Calculated properties

| Formula | Space group | Case | Method | Remark | Result |
|---|---|---|---|---|---|
| tin sesquisulfide | - | neutral vacant Sn site (Va<sub>Sn</sub>) (6-fold site) in a sheet, 30-atom simulation cell | TPSS | doubtful | ionization energy 5.87 eV |
| Hf<sub>3</sub>Zr<sub>4</sub>CN<sub>6</sub> | P1, No. 1 | neutral vacant Zr site (Va<sub>Zr</sub>) (site 1 of 4), 28-atom simulation cell | r2SCAN | - | mean outward shift of the defect site's first shell of neighbours 0.098 Å; largest shift of a host atom 0.134 Å |